Simulation summary

1. tetragonal ScZrTaO6 (P42nm): r2SCAN meta-GGA static dielectric constant 35
2. trigonal CsGaAsH (P3m1): DFT (PBEsol) (remark: doubtful) static dielectric constant 13